DFT results

- intermetallic MgPtZn [No. 6]: DFT (PBEsol) bulk elastic modulus 121 GPa